DFT results

non-crystalline Al$_{2}$O$_{3}$ with 7.2 surface OH groups per square nanometer, (3-aminopropyl)triethoxysilane adsorbed, 1.11 nm² supercell
functional: transition-state theory on rev-vdW-DF2//r²SCAN+rVV10
remark: not checked against measurements; crowded by its periodic images; one patch of a glass that a learned potential made; the slab has a lower form
Arrhenius activation energy of molecular desorption (250 °C): 1.94 eV
log10 of the rate constant of molecular desorption in s⁻¹ (150 °C): -1.9
log10 of the rate constant of molecular desorption in s⁻¹ (250 °C): 2.6
log10 of the rate constant of molecular desorption in s⁻¹ (350 °C): 5.6
log10 of the rate constant of molecular desorption in s⁻¹ (450 °C): 7.7

Ta(HN(CH3)2)(NH2) adsorbed on N-terminated ε-TaN(10-11)
functional: rev-vdW-DF2
net Bader charge on the adsorbate: 0.87 e
work function change on adsorption (one adsorbate per 1.12 nm²): -1.51 eV
highest harmonic wavenumber of the adsorbate: 3422 cm-1

single Zr adatom on a free-standing pristine 1H-WS$_{2}$ monolayer, as-landed position, N$_{sheet}$ = 81 with PBC
functional: r²SCAN+rVV10
highest filled level relative to the vacuum (on the atom's side): -3.92 eV
lowest empty level relative to the vacuum (on the atom's side): -3.57 eV

gas-phase dissociation Rh(EtCp)(cod) → Rh(EtCp) + cod, cod: 1,5-cyclooctadiene
functional: r²SCAN-D4//ωB97X-D3(BJ)
remark: not checked against measurements
bond dissociation energy at 0 K: 3.97 eV

bare RuAl(110), C atom (bonded to O and 2 C, and to Ru of the surface) of intact adsorbed acetone, coverage 1.00 per nm²
functional: r²SCAN+rVV10
bond length C-O: 1.41 Å
bond length C-C: 1.51 Å
bond length C-Ru (to the surface): 2.10 Å
height above the adsorbate-free surface's top heavy atom: 2.0 Å

reduced-density amorphous InGaZnO$_{4}$ (ρ = 5.24 g cm⁻³), O atom (neighbours Ga at 1.87 Å (which has 4 O), In at 2.06 Å (4 O), Zn at 2.14 Å (4 O); 2.46 Å from the defect) at an O vacancy (charge +2; the missing O was bonded to 2 Ga and 1 Zn; nearest metals Zn at 1.7 Å, Ga at 2.6 Å, Ga at 2.8 Å, Ga at 3.6 Å and Ga at 3.7 Å), broadened by 1 eV, energy scale aligned to the experimental peak of ZnO
functional: r²SCAN with a full core hole
remark: not checked against measurements; a learned potential made the glass; includes a lasting rearrangement of the glass
peak cross-section of the O K-edge absorption (1st of 3 peaks): 0.38 Mb
peak cross-section of the O K-edge absorption (2nd of 3 peaks): 1.23 Mb
peak cross-section of the O K-edge absorption (3rd of 3 peaks): 0.43 Mb

gas-phase dissociative ionization e⁻ + GaMe2Br → GaMe2⁺ + Br + 2 e⁻
functional: PBE0-D3(BJ)//ωB97X-D3(BJ)
remark: not checked against measurements
thermochemical threshold energy at 0 K: 10.01 eV

aluminum (111) surface, bare before adsorption, with 10.9 × 10¹⁴ Cl atoms/cm² adsorbed, reaction Cl(g) → Cl(surface), 0.83 nm² surface cell
functional: RPBE//r²SCAN+rVV10
remark: r2SCAN+rVV10 missed its lab check; a rebuilt layer, which a real surface needn't reach
mean reaction energy (from zero up to this coverage): -3.17 eV

ionizing collision of an electron with a free ReCl molecule yielding Re + Cl⁺ + 2e
functional: r²SCAN-D4//ωB97X-D3(BJ)
remark: not checked against measurements; includes a large, rough spin-orbit shift; a ground state's spin is unsure
thermochemical threshold energy at 0 K: 16.67 eV

HCl adsorbed on the Ru(0001) surface
functional: rev-vdW-DF2
remark: this method missed its lab check; some starts fell apart, so it may be short-lived
adsorption energy (negative if bound): -0.36 eV

InGaZnO4 (R3m) with W on 11.1% of the Ga sites (1.4×10²¹ cm⁻³), crystal with Ga and Zn in separate layers, periodic array of neutral dopants, at the undoped r2SCAN lattice, site symmetry m, no spin-orbit coupling
functional: HSE06 on r²SCAN geometries
remark: not checked against measurements
theoretical band gap of the undoped host: 2.995 eV

silicon oxycarbide (amorphous, 9 at% C, 0 at% H, model formula Si$_{42}$C$_{10}$O$_{64}$), one Ne atom, lowest-energy solute site in one amorphous cell, centred 2.92 Å from the nearest atom of the solute-free host, minimum solute–host separation r(Ne–O) = 2.93 Å
functional: rev-vdW-DF2 on r²SCAN+rVV10 geometries
remark: not checked against measurements; the glass is a bond-switching model
solution energy (from the free gas, negative if bound): -0.10 eV